Calculated properties

Ag2Au3 (I4/mmm) was studied in r2SCAN, where its DOS at EF equals 0.26 per eV per atom.